Computed values

[r2SCAN+rVV10] Mg3Al2Se6 (space group R3): gap slope with pressure = 71.3 meV/GPa, calculated gap slope with log volume = -2.64 eV, calculated least direct gap slope with log volume = -2.70 eV, hydrostatic bulk modulus = 37.1 GPa
[r2SCAN] Ba3In2O9W (space group No. 71): gap slope with pressure = -12.5 meV/GPa, calculated gap slope with log volume = 1.77 eV, calculated least direct gap slope with log volume = 1.70 eV, hydrostatic bulk modulus = 142 GPa
[r2SCAN] O6RuSbSc (space group No. 102): gap slope with pressure = 0.1 meV/GPa, calculated gap slope with log volume = -0.01 eV, calculated least direct gap slope with log volume = -0.02 eV, log moment slope with log volume = 0.18, hydrostatic bulk modulus = 215 GPa
[r2SCAN+rVV10] potassium tetrabromogallate (space group No. 161): gap slope with pressure = -66.6 meV/GPa, calculated gap slope with log volume = 0.74 eV, calculated least direct gap slope with log volume = 0.74 eV, hydrostatic bulk modulus = 11.1 GPa
[r2SCAN+U] Ca2CrO6V (space group No. 14): gap slope with pressure = -10.1 meV/GPa, calculated gap slope with log volume = 1.93 eV, calculated least direct gap slope with log volume = 0.93 eV, log moment slope with log volume = 0.30, hydrostatic bulk modulus = 192 GPa
[r2SCAN] Al3CaO7Y (space group No. 35): gap slope with pressure = 29.8 meV/GPa, calculated gap slope with log volume = -3.57 eV, calculated least direct gap slope with log volume = -3.31 eV, hydrostatic bulk modulus = 120 GPa
[r2SCAN+U] O6SbVY (space group No. 9): gap slope with pressure = -5.6 meV/GPa, calculated gap slope with log volume = 0.85 eV, calculated least direct gap slope with log volume = 0.58 eV, log moment slope with log volume = 0.31, hydrostatic bulk modulus = 153 GPa
[r2SCAN] CaTiN2 (space group Pna21): gap slope with pressure = 2.4 meV/GPa, calculated gap slope with log volume = -0.26 eV, calculated least direct gap slope with log volume = 0.59 eV, hydrostatic bulk modulus = 110 GPa
[r2SCAN+rVV10] CuF2·2H2O (space group No. 12): gap slope with pressure = -52.3 meV/GPa, calculated gap slope with log volume = 1.73 eV, calculated least direct gap slope with log volume = 1.11 eV, log moment slope with log volume = 0.07, hydrostatic bulk modulus = 33.1 GPa
[r2SCAN] Ho3NdS6 (space group No. 11) (remark: 4f levels left out): gap slope with pressure = -37.2 meV/GPa, calculated gap slope with log volume = 2.92 eV, calculated least direct gap slope with log volume = 2.92 eV, hydrostatic bulk modulus = 78.5 GPa
[r2SCAN+U] CrO8V3 (space group No. 8): gap slope with pressure = -3.7 meV/GPa, calculated gap slope with log volume = 0.63 eV, calculated least direct gap slope with log volume = 0.22 eV, log moment slope with log volume = 0.31, hydrostatic bulk modulus = 172 GPa
[r2SCAN] cadmium oxalate (space group No. 14): gap slope with pressure = -25.4 meV/GPa, calculated gap slope with log volume = 1.06 eV, calculated least direct gap slope with log volume = 0.92 eV, hydrostatic bulk modulus = 41.7 GPa
[r2SCAN] FeSe4V2 (space group No. 8): gap slope with pressure = -13.7 meV/GPa, calculated gap slope with log volume = 0.92 eV, calculated least direct gap slope with log volume = 0.96 eV, log moment slope with log volume = 0.59, hydrostatic bulk modulus = 67.2 GPa
[r2SCAN+U] BaO7Si2V (space group No. 63): gap slope with pressure = -3.3 meV/GPa, calculated gap slope with log volume = 0.31 eV, calculated least direct gap slope with log volume = 0.00 eV, log moment slope with log volume = 0.25, hydrostatic bulk modulus = 94.2 GPa
[r2SCAN] NaCuTiS3 (space group Pnma): gap slope with pressure = -21.7 meV/GPa, calculated gap slope with log volume = 0.91 eV, calculated least direct gap slope with log volume = 0.88 eV, hydrostatic bulk modulus = 42.0 GPa
[r2SCAN+rVV10] As3GeSi2 (space group No. 12): gap slope with pressure = -183 meV/GPa, calculated gap slope with log volume = 4.13 eV, calculated least direct gap slope with log volume = 4.44 eV, hydrostatic bulk modulus = 22.6 GPa
[r2SCAN] Mg4N4Ti (space group No. 2): gap slope with pressure = 14.3 meV/GPa, calculated gap slope with log volume = -1.90 eV, calculated least direct gap slope with log volume = -2.72 eV, hydrostatic bulk modulus = 132 GPa
[r2SCAN+U] Bi2MnFeO6 (space group P1): gap slope with pressure = -41.1 meV/GPa, calculated gap slope with log volume = 3.75 eV, calculated least direct gap slope with log volume = 2.11 eV, log moment slope with log volume = 0.18, hydrostatic bulk modulus = 91.3 GPa
[r2SCAN+rVV10] As2Ba5O2 (space group No. 69): gap slope with pressure = 11.9 meV/GPa, calculated gap slope with log volume = -0.49 eV, calculated least direct gap slope with log volume = -0.56 eV, hydrostatic bulk modulus = 41.3 GPa
[r2SCAN+U] Mg2O4V (space group No. 141): gap slope with pressure = 0.8 meV/GPa, calculated gap slope with log volume = -0.14 eV, calculated least direct gap slope with log volume = -0.21 eV, log moment slope with log volume = 0.23, hydrostatic bulk modulus = 169 GPa
[r2SCAN] AgNd3S7Si (space group No. 173) (remark: 4f levels left out): gap slope with pressure = -20.6 meV/GPa, calculated gap slope with log volume = 1.47 eV, calculated least direct gap slope with log volume = 0.75 eV, hydrostatic bulk modulus = 71.3 GPa
[r2SCAN] barium calcium tungstate (space group No. 148): gap slope with pressure = 13.4 meV/GPa, calculated gap slope with log volume = -1.67 eV, calculated least direct gap slope with log volume = -1.67 eV, hydrostatic bulk modulus = 124 GPa
[r2SCAN] paraelectric lithium niobate: gap slope with pressure = 21.5 meV/GPa, calculated gap slope with log volume = -3.44 eV, calculated least direct gap slope with log volume = -2.00 eV, hydrostatic bulk modulus = 160 GPa; vs experimental value: LiNbO3 (R3c): bulk modulus 112 GPa
[r2SCAN] 1212-type Cu2O7Sr2TlY: gap slope with pressure = 0.7 meV/GPa, calculated gap slope with log volume = -0.10 eV, calculated least direct gap slope with log volume = -1.03 eV, log moment slope with log volume = 0.30, hydrostatic bulk modulus = 130 GPa
[r2SCAN] Lu2MnS4 (space group Fd-3m): gap slope with pressure = -49.4 meV/GPa, calculated gap slope with log volume = 3.51 eV, calculated least direct gap slope with log volume = 3.51 eV, log moment slope with log volume = 0.06, hydrostatic bulk modulus = 71.0 GPa
[r2SCAN+rVV10] ordered CdTe0.25Se0.75 (space group No. 160): gap slope with pressure = 27.7 meV/GPa, calculated gap slope with log volume = -1.40 eV, calculated least direct gap slope with log volume = -1.40 eV, hydrostatic bulk modulus = 50.5 GPa
[r2SCAN] brownmillerite In2O5Sr2: gap slope with pressure = 12.4 meV/GPa, calculated gap slope with log volume = -1.37 eV, calculated least direct gap slope with log volume = -1.37 eV, hydrostatic bulk modulus = 110 GPa
[r2SCAN+rVV10] BaOTeZn (space group No. 186): gap slope with pressure = 49.3 meV/GPa, calculated gap slope with log volume = -2.44 eV, calculated least direct gap slope with log volume = -2.44 eV, hydrostatic bulk modulus = 49.6 GPa
[r2SCAN+rVV10] C10H18N2O7Zn (space group P-1): gap slope with pressure = -68.6 meV/GPa, calculated gap slope with log volume = 1.31 eV, calculated least direct gap slope with log volume = 1.22 eV, hydrostatic bulk modulus = 19.1 GPa
[r2SCAN] As2BaHfO8 (space group No. 147): gap slope with pressure = 63.3 meV/GPa, calculated gap slope with log volume = -2.20 eV, calculated least direct gap slope with log volume = -1.42 eV, hydrostatic bulk modulus = 34.8 GPa
[r2SCAN+rVV10] C12H13N3O4 (space group Cc): gap slope with pressure = -87.7 meV/GPa, calculated gap slope with log volume = 1.15 eV, calculated least direct gap slope with log volume = 1.35 eV, hydrostatic bulk modulus = 13.1 GPa
[r2SCAN] CaF4Sn (space group No. 123): gap slope with pressure = -17.0 meV/GPa, calculated gap slope with log volume = 1.40 eV, calculated least direct gap slope with log volume = 2.55 eV, hydrostatic bulk modulus = 82.6 GPa